First-principles data

Calculations on Mg2CdZnTe4 [Pmm2] with WC (remark: doubtful: it includes the strain energy of another functional's geometry) yield an E_form of -0.60 eV/atom. Calculations on C54 titanium digermanide with optB88-vdW yield an E_form of -0.31 eV/atom. With MACE-MPA-0 (machine-learned potential), we obtain for AcLaTl2SeS3 [Pm] an E_form of -1.51 eV/atom. Calculations on TiNiGe [P-6m2] with RPA@r2SCAN yield an E_form of -0.58 eV/atom.